DFT results

| crystal | system | functional | remark | result |
|---|---|---|---|---|
| a 5-layer stack of MoS2 in AbA BcB AbA CaC AbA stacking | sites lettered from the bottom, anions in capitals | r2SCAN+rVV10 | not checked against measurements | ⟨φ⟩_2 − ⟨φ⟩_1 (layer averages of the electrostatic potential at the atoms, numbered from the lowest layer) -45.6 mV; Δn_e transferred upwards from layer 1 to layer 2 1.69 ×10¹² cm⁻²; ⟨φ⟩_3 − ⟨φ⟩_2 (layer averages of the electrostatic potential at the atoms, numbered from the lowest layer) 55.4 mV; Δn_e transferred upwards from layer 2 to layer 3 -1.78 ×10¹² cm⁻²; ⟨φ⟩_4 − ⟨φ⟩_3 (layer averages of the electrostatic potential at the atoms, numbered from the lowest layer) 55.2 mV; Δn_e transferred upwards from layer 3 to layer 4 -1.79 ×10¹² cm⁻² |
| a 4-layer stack of WSe2 in AbA BcB CaC BcB stacking | sites lettered from the bottom, anions in capitals | rev-vdW-DF2 | not checked against measurements | ⟨φ⟩_2 − ⟨φ⟩_1 (layer averages of the electrostatic potential at the atoms, numbered from the lowest layer) -42.9 mV; ⟨φ⟩_3 − ⟨φ⟩_2 (layer averages of the electrostatic potential at the atoms, numbered from the lowest layer) -51.7 mV; ⟨φ⟩_4 − ⟨φ⟩_3 (layer averages of the electrostatic potential at the atoms, numbered from the lowest layer) 41.0 mV |